Calculated properties

CsCaAlTe3(130) (space group Cmcm) by r²SCAN+rVV10 → surface energy γ 0.3 J m-2
Ag5Sb4O12(01-15) (space group R3m) by r²SCAN → surface energy γ 0.8 J m-2